formula, symmetry, theory, remark, net spin moment [μ_B/atom]
Ba3PN, Pm-3m, r²SCAN+rVV10, -, 0.00
TlAuBr4, C2/m, r²SCAN+rVV10, -, 0.00
LuScCo6B4, P6/mmm, r²SCAN, -, 0.04
hexagonal Y2O2S, P-3m1, GGA-PBE, -, 0.00
AlSe4S2Br3, P-1, r²SCAN+D4, -, 0.00
FeP4, C2221, r²SCAN, -, 0.00
Sc3Hg4C, P21/m, r²SCAN, -, 0.04
Cu2SnO2, P21/c, r²SCAN, -, 0.00
CdVI4, Cm, r²SCAN+rVV10, the magnetic order is undecided, 0.50
Li2Mg(CO3)2, C2/m, r²SCAN, -, 0.00
NbMoNi6, Pmm2, r²SCAN, -, 0.00
GdPd6Hg, Fm-3m, r²SCAN, -, 0.00